Computed values

We ran SevenNet-0 (machine-learned potential) on Cu2GaZr [Fm-3m] and found that its ΔHf is -0.31 eV atom⁻¹. When a thin film exposing the (001) face of Fe3Pt2 (around 9 Å thick, {100} surface in the parent cubic setting, substitutional Mn on the outermost Fe sites) is calculated with r2SCAN, the E_vac − EF is 4.25 eV.